Calculated properties

Crystal, Space group, Theory, Formation energy from the elements [eV atom⁻¹]
Ti2VPd, Ama2, r²SCAN, -0.3
cubic Ce₃Tl, Pm3̄m, r²SCAN, -0.3
orthorhombic CoGa₂Al₆, Immm, r²SCAN, -0.2
Ag3Sb4F24, I-43d, r²SCAN, -2.2